Relaxed structures from a DFT study of interstitial H in amorphous In-Ga-Sn-Zn oxide (In:Ga:Sn:Zn = 2:1:1:2)

They can include metastable forms and reference structures, such as a clean host or a free molecule. Learned potentials proposed many of the starting structures, and made any amorphous part.

A periodic cell (Ga10In20O85Sn10Zn20), relaxed in r2SCAN:
145
Lattice="12.1197 0 0 0 12.1197 0 0 0 12.1197" pbc="T T T"
In 7.669 11.064 0.135
Zn 2.266 12.113 0.119
In 1.438 2.971 0.204
Zn 0.224 6.762 0.445
O 9.073 9.232 0.398
O 4.617 5.228 0.484
O 6.948 7.019 0.524
Zn 5.599 8.337 0.641
O 4.451 11.669 0.637
O 6.94 0.929 0.697
O 11.521 3.006 0.698
Zn 5.002 1.431 0.859
O 2.167 6.883 1.231
O 2.304 10.258 1.294
Zn 8.345 2.954 1.474
O 6.862 4.371 1.671
Ga 0.459 10.056 1.738
O 9.32 6.922 1.842
O 11.964 8.304 1.79
O 9.572 1.36 1.882
O 11.05 11.141 1.922
Ga 4.966 4.309 2.047
Ga 9.544 10.009 2.049
O 2.094 3.751 2.071
Zn 2.706 8.469 2.076
Ga 11.095 3.986 2.153
O 7.89 10.798 2.181
O 11.924 5.627 2.326
O 4.772 8.845 2.316
Zn 4.105 10.776 2.289
O 4.728 2.548 2.391
Zn 7.89 5.849 2.582
Zn 7.966 0.509 2.745
O 9.344 4.176 2.728
Zn 1.858 5.637 2.707
O 1.207 0.933 2.759
Sn 10.909 7.246 3.098
In 11.114 0.816 3.205
O 4.382 5.603 3.236
O 9.912 9.107 3.593
Sn 1.524 2.724 3.673
O 11.604 2.949 3.676
O 1.04 10.118 3.665
Zn 5.095 1.43 3.934
O 4.131 11.836 3.9
O 6.895 7.155 4.036
Sn 4.888 7.65 3.981
O 2.831 7.846 3.956
O 7.125 1.494 4.197
O 9.346 12.019 4.33
Zn 8.454 8.122 4.526
In 1.895 11.907 4.532
O 1.806 4.574 4.597
O 9.685 6.482 4.582
O 0.01 7.48 4.737
In 9.688 4.285 4.806
O 11.895 0.111 5.055
In 3.855 4.67 5.065
O 7.585 4.754 5.111
Sn 1.475 8.834 5.201
In 10.512 10.511 5.24
O 2.183 1.805 5.338
O 4.786 2.839 5.283
Zn 6.671 3.152 5.508
O 5.07 9.025 5.503
Zn 4.767 10.927 5.59
O 4.872 6.395 5.679
Sn 8.313 0.805 5.821
Ga 6.717 6.156 5.985
O 2.572 10.489 5.994
O 9.519 2.597 6.078
O 11.29 4.869 6.149
O 9.306 8.93 6.121
O 6.997 11.272 6.248
O 12.012 9.635 6.329
In 10.827 7.13 6.407
Zn 11.518 1.01 6.698
In 1.107 4.252 6.688
O 2.127 7.626 6.687
Zn 4.062 7.952 6.772
O 6.958 1.81 6.918
Zn 3.797 2.046 6.916
O 3.188 4.291 7.035
O 4.42 0.09 7.086
O 9.753 12.107 7.112
In 7.678 9.524 7.238
O 7.014 7.557 7.272
O 6.351 5.015 7.528
O 12.111 2.616 7.658
In 10.27 3.901 7.8
O 9.626 6.074 7.778
Ga 12.065 9.941 8.147
In 2.741 11.272 8.094
O 0.524 11.866 8.067
In 6.248 0.097 8.192
O 11.71 7.88 8.268
O 4.98 2.949 8.424
Sn 4.519 5.022 8.447
O 1.035 5.532 8.367
Ga 1.466 7.411 8.433
Zn 6.97 2.99 8.508
O 4.031 7.017 8.453
O 2.627 1.255 8.759
In 7.809 6.19 8.803
O 1.666 9.483 8.764
O 7.737 10.739 8.893
O 8.507 4.012 9.049
O 4.864 10.03 9.007
O 10.58 10.284 9.187
Sn 9.384 11.986 9.175
O 7.851 1.212 9.313
Sn 0.647 1.342 9.384
Zn 10.514 6.883 9.515
O 10.743 1.327 9.723
In 5.282 8.116 9.74
O 10.935 4.66 9.82
Ga 0.69 4.771 9.986
O 6.029 6.146 10.023
O 5.349 0.624 10.113
In 3.938 2.436 10.147
O 3.489 4.626 10.086
O 8.66 7.625 10.118
O 1.275 3.051 10.174
O 1.666 7.289 10.313
O 2.806 11.124 10.556
Ga 9.438 4.025 10.696
Sn 4.763 11.014 10.851
O 6.091 3.355 10.996
In 1.99 9.232 10.956
Zn 7.235 1.791 11.063
In 10.571 9.468 11.096
O 9.43 11.632 11.26
O 10.839 7.318 11.429
O 4.013 8.2 11.443
O 0.62 0.854 11.528
In 3.044 6.14 11.547
O 6.226 9.792 11.487
O 8.543 5.316 11.622
O 8.999 2.603 11.72
O 1.115 5.104 11.742
Sn 6.489 5.165 11.811
O 0.283 9.983 11.842
In 10.619 1.181 12.021
O 3.244 1.866 12.017
Ga 8.869 7.229 12.08
